DFT results

r²SCAN+D3(BJ) gives Pt3S2Se2Te2 (space group Cm, monoclinic) a lattice parameter a of 19.57 Å, a cell length b of 3.760 Å and a unit-cell edge length c of 5.256 Å. DFT-r2SCAN gives Nb8FeS9 (space group R3m, rhombohedral) (dopants on mutually distant sites) an electronic density of states near the Fermi level (within about 0.4 eV) of 0.575 states/eV per atom, a spin polarization ratio near the Fermi energy of -15.11 %, a total magnetic moment per cell of 5.398 μB and a largest local magnetic moment (spin contribution) of 3.156 μB. optPBE-vdW gives a (10-11)-oriented slab of BaFe2H6 (approximately 9 Å thick, indexed in the ordered unit cell, with Cl on the outermost H sites) a calculated energy gap of 0.00 eV. r²SCAN+rVV10 gives the (100) surface of MgMnCu2S4 (space group I-42m) (10.6 Å film) an electronic density of states near the Fermi level (within about 0.2 eV) of 0.292 states/eV per atom, a spin polarization ratio near the Fermi energy of 99.12 % and a largest local magnetic moment (spin contribution) of 4.059 μB. PET-MAD-S 1.6 (machine-learned potential) predicts that Mg5VRh6 (space group Cmmm) (remark: without LO-TO splitting) has a highest Γ-point phonon frequency of 349 cm-1. rev-vdW-DF2 predicts that K2TiBr4I2 (space group C2/m, monoclinic) (remark: doubtful) has a me* of 2.04 m₀. rev-vdW-DF2 gives MnPtNi4 (space group P2/m) an electronic density of states near the Fermi level (within about 0.4 eV) of 1.258 states/eV per atom, a spin polarization ratio near the Fermi energy of -23.85 % and a largest local magnetic moment (spin contribution) of 3.315 μB. DFT-PBEsol predicts that V2Pd3Au3 (space group Fmmm) has a magnetic moment of 0.65 Bohr magnetons per atom. PET-OMAD-S (machine-learned potential) gives Ag5Cu2 (space group C2/m, monoclinic) a G_Hill of 33.01 GPa, an isotropic Young's modulus in the Voigt–Reuss–Hill (VRH) scheme of 90.77 GPa, a polycrystalline Poisson's ratio ν (Hill average) of 0.375, a speed of sound (longitudinal, polycrystalline) of 3.974 km/s, a transverse acoustic velocity vT in polycrystalline form of 1.778 km/s and an elastic-constant Debye temperature TD of 241.4 K. DFT-PBEsol gives a vanadium substitutional on Mo (site 3 of 3) in Ta6WMo5 (space group C2/m, monoclinic) (1 out of 10) an electronic density of states near the Fermi level (within about 0.4 eV) of 0.817 states/eV per atom. WC gives AlIn8As9 (space group R3m) (far pair) (remark: doubtful: it includes the strain energy of another functional's geometry) a defect pairing energy (negative when pairing is favourable) of -0.055 eV. PET-OMat-S+D3(BJ) (machine-learned potential) predicts that neutral S_Te (site 3 of 3) in Cd5ZnS3Te3 (space group Cm, monoclinic) (pure-element reservoirs, 36-atom supercell) has a defect formation energy of -0.57 eV. DFT-PBEsol predicts that neutral V_Ga (site 3 of 3) in In4Ga3Sb7 (space group Imm2, orthorhombic) (pure-element reservoirs, 28-atom supercell) has a defect formation energy of 2.09 eV. DFT-PBEsol gives a (100) slab of YScTe (space group P4/nmm, tetragonal) (12.6-Å-thick slab) a WF of 3.35 eV. HSEsol predicts that Fe7PdB4 (space group Imma, orthorhombic) (middle dopant–dopant configuration) has an electronic density of states near the Fermi level (within about 0.4 eV) of 0.310 states/eV per atom, a spin polarization ratio near the Fermi energy of -22.89 %, a total magnetic moment per cell of 36.88 μB and a largest local magnetic moment (spin contribution) of 2.974 μB. DFT-PBEsol predicts that a neutral Pt-on-Hf antisite in Hf2V3Pt (space group R-3m) (24-atom cell) has an electronic density of states near the Fermi level (within about 0.4 eV) of 1.044 states/eV per atom. HSE06+D3(BJ) gives Li2ThBr6 (space group P-31m, trigonal) (remark: doubtful: the k-points may have missed a band edge, or a crossing of bands) a calculated energy gap of 5.38 eV. DFT-r2SCAN gives Ta4NiPt (space group I422, tetragonal) a B0 of 241 GPa. PET-MAD-S 1.6 (machine-learned potential) predicts that ordered Cs0.5Rb0.5CdP (space group P-3m1, trigonal) has an E_f of -0.47 eV/atom. r²SCAN+SOC predicts that TaIr8Al27 (space group R3m, rhombohedral) (dopants on mutually distant sites) (remark: doubtful: it includes the strain energy of another functional's geometry) has a defect pairing energy (negative when pairing is favourable) of 0.514 eV. WC predicts that neutral V_Cu in Zr5CuSb3 (space group P6_3/mcm, hexagonal) (36-atom simulation cell) has an electronic density of states near the Fermi level (within about 0.4 eV) of 0.663 states/eV per atom. rVV10 gives HgPF6Br (space group P1, triclinic) (remark: doubtful) a reciprocal of the direction-averaged inverse hole effective mass of 6.466 m₀. DFT-HSE06 predicts that a (100) slab of zirconium disulphide (ZrS2) (space group P2_1/m, monoclinic) (19.2-Å-thick slab) has a surface energy γ of 0.18 J/m^2. PET-OMAD-S (machine-learned potential) gives a (11-20) slab of VWTaC3 (space group P3m1, trigonal) (4.6-Å-thick slab) a surface energy γ of 3.10 J/m^2.